First-principles data

When a Mg atom occupying a Ga lattice site in wurtzite GaN (charge 0, spin 1/2, about C1 symmetry, nucleus: Ga with 4 N at 1.91 to 1.96 Å, 1.91 Å from the atom with the most spin, mean of 2 alike, the higher in isotropic coupling's size of 2 such) is calculated with r2SCAN on HSE06 geometries (remark: may not be the lowest state of this charge; the cell is far too small for this state; the isotropic part lacks core polarization; in a test radical the isotropic part was over 25% off the all-electron value), the isotropic hyperfine parameter a(⁶⁹Ga) is -27.8 MHz and the ⁶⁹Ga anisotropic hyperfine parameter b (A∥ = a + 2b) is 1.17 MHz.
We ran HSE on a vacancy of In in InGaZnO4 (P2/m) (Ga and Zn ordered in rows, charge -1, spin 1, on the In site with 6 O at a mean 2.19 Å, about C2h symmetry, nucleus: Ga with 5 O at 1.87 to 2.17 Å, 3.7 Å from the atom with the most spin, mean of 4 alike) (remark: this charge is never the stable one; the isotropic part lacks core polarization) and found that its isotropic hyperfine parameter a(⁶⁹Ga) is -1.46 MHz and its ⁶⁹Ga anisotropic hyperfine parameter b (A∥ = a + 2b) is 0.20 MHz.
We ran r2SCAN on HSE06 geometries on N at an interstitial site in monoclinic Ga2O3 (charge +1, spin 1, about Cs symmetry, nucleus: Ga with 5 O at 1.91 to 2.09 Å and 1 N at 2.04 Å, 2.04 Å from the atom with the most spin, mean of 2 alike) (remark: the isotropic part lacks core polarization; in a test radical the isotropic part was over 25% off the all-electron value) and found that its isotropic hyperfine parameter a(⁶⁹Ga) is 77.2 MHz and its ⁶⁹Ga anisotropic hyperfine parameter b (A∥ = a + 2b) is 9.63 MHz.